Computed values

## Si2N2O in #36, (Al(Si)–V(N)) defect complex, C1-symmetric defect with net charge 0
HSE06 at r²SCAN's lattice results
aluminum–oxygen bond distance in the defect center: 1.669 Å